Computed values

Crystal & System & Method & Remark & Result \\
\hline
V_O at the 180° (010) domain wall in orthorhombic Pca2_1 HfO$_{2}$ & with the tetragonal pattern kept and the polar layers in register, at -1% biaxial strain across the polar axis, charge 0, defect at (0.25, 0.25, 0.25) of the non-polar parent's cell, 4-fold O site, one defect per 53 Å² of wall & r²SCAN on r²SCAN+rVV10 geometries & not checked against measurements & defect binding energy at the domain wall, where positive values favour binding -0.002 eV; abs(ΔE) between the two domains 0.001 eV \\
P substituting for N at the 180° domain wall on (10$\bar{1}$0) in wurtzite AlN & the zigzag inversion boundary IDB*, charge 0, one defect per 185 Å² of wall & r²SCAN on r²SCAN+rVV10 geometries & not checked against measurements & defect binding energy at the domain wall, where positive values favour binding 0.039 eV; abs(ΔE) between the two domains 0.000 eV \\
La in place of Hf at the 180° domain wall on (010) in polar orthorhombic (Pca21) HfO2 & with the tetragonal pattern kept and the polar layers in register, at +1% biaxial strain across the polar axis, charge -1, defect at (0, 0, 0) of the non-polar parent's cell, one defect per 53 Å² of wall & PBEsol on r²SCAN+rVV10 geometries & not checked against measurements; uncorrected for its images' field, which can attract the wall & defect binding energy at the domain wall, where positive values favour binding 0.221 eV; abs(ΔE) between the two domains 0.000 eV \\
N in place of O at the 180° domain wall on (010) in polar orthorhombic (Pca21) HfO2 & with the tetragonal pattern reversed and the polar layers in register, which is locally Pbca, at -2% biaxial strain across the polar axis, charge -1, defect at (0.25, 0.75, 0.25) of the non-polar parent's cell, 3-fold O site, one defect per 52 Å² of wall & LDA on r²SCAN+rVV10 geometries & not checked against measurements; uncorrected for its images' field, which can attract the wall & defect binding energy at the domain wall, where positive values favour binding 0.033 eV; abs(ΔE) between the two domains 0.000 eV \\
Y dopant on the Hf site at the 180° (010) domain wall in orthorhombic Pca2_1 HfO$_{2}$ & with the tetragonal pattern reversed and the polar layers in register, which is locally Pbca, at -2% biaxial strain across the polar axis, charge -1, defect at (0, 0, 0) of the non-polar parent's cell, one defect per 52 Å² of wall & r²SCAN on r²SCAN+rVV10 geometries & not checked against measurements; uncorrected for its images' field, which can attract the wall & defect binding energy at the domain wall, where positive values favour binding 0.035 eV; abs(ΔE) between the two domains 0.001 eV \\
N in place of O at the head-to-tail 90° domain wall on (101) in tetragonal PbTiO3 & charge -1, defect at (0, 0.5, 0.5) of the non-polar parent's cell, one defect per 89 Å² of wall & r²SCAN on r²SCAN+rVV10 geometries & not checked against measurements; the periodic cell distorts the wall's potential step; uncorrected for its images' field, which can attract the wall & defect binding energy at the domain wall, where positive values favour binding 0.120 eV; abs(ΔE) between the two domains 0.050 eV \\
Al dopant on the Zr site at the 180° (100) domain wall in orthorhombic Pca2_1 ZrO$_{2}$ & with the tetragonal pattern kept and the polar layers in register, charge -1, defect at (0, 0, 0) of the non-polar parent's cell, one defect per 51 Å² of wall & r²SCAN+rVV10 & not checked against measurements; the fixed cell favours places midway through a step; the wall is held partway through a step, so it depends on the defects' spacing; uncorrected for its images' field, which can attract the wall & defect binding energy at the domain wall, where positive values favour binding 0.163 eV \\
Cr in place of Hf at the 180° domain wall on (010) in polar orthorhombic (Pca21) Hf0.5Zr0.5O2 & with the tetragonal pattern reversed and the polar layers in register, which is locally Pbca, cations ordered in planes that alternate along c, charge -1, defect at (0, 0, 0) of the non-polar parent's cell, one defect per 53 Å² of wall & PBEsol on r²SCAN+rVV10 geometries & not checked against measurements; uncorrected for its images' field, which can attract the wall & defect binding energy at the domain wall, where positive values favour binding 0.011 eV; abs(ΔE) between the two domains 0.000 eV \\